O vacancy near the interface of nitrided SiO2 on 4H-SiC(11-20), interface 1, depth 2.0 Å into a-SiO<sub>2</sub>, 2 silicon neighbors by HISS (remark: one site in one model; one charge is only metastable; the same calculation in HSE06 missed its lab check) => (+1/0) charge transition level above the VBM of 4H-SiC -0.54 eV